[rVV10] rhombohedral GeAs2Te4 [R-3m], ultrathin sheet, layer number N = 1: harmonic average of the effective mass of holes over crystal directions = 0.228 m₀